First-principles data

[r2SCAN meta-GGA] Al4N3P in P3m1, no. 156: length of lattice vector a = 3.269 angstrom, unit-cell parameter c = 10.76 angstrom, density ρ = 3.018 g cm⁻³, avg. NN distance r_NN = 1.942 angstrom, smallest interatomic separation = 1.893 angstrom
[HSEsol+SOC] LaOs2GaCuC in P4mm, no. 99: theoretical bandgap = 0.00 eV
[HSE06+D3(BJ)] Bi4Sb2SeTe8 in P3m1, no. 156, neutral Sb self-interstitial (Sb_{i}), 45 atoms per supercell, pure elements as reference (remark: doubtful: it includes the strain energy of another functional's geometry): E_f = 2.01 eV
[HSE06 hybrid DFT] Sc6Cu5Zn in Cmmm, no. 65, (010) surface plane, 20.5 Å thin film: vacuum work function = 3.63 eV